Computed values

1. Zr3S5Te, sheet: DFT (PBEsol) (remark: doubtful: it includes the strain energy of another functional's geometry) formation enthalpy -1.45 eV per atom
2. orthorhombic TaNbS5 (Amm2): RPBE (remark: doubtful: it includes the strain energy of another functional's geometry) formation enthalpy -0.61 eV per atom
3. cubic niobium iron antimonide (F-43m): DFT-LDA formation enthalpy -0.39 eV per atom
4. monoclinic W3TaSi5 (Cm): rev-vdW-DF2 formation enthalpy -0.23 eV per atom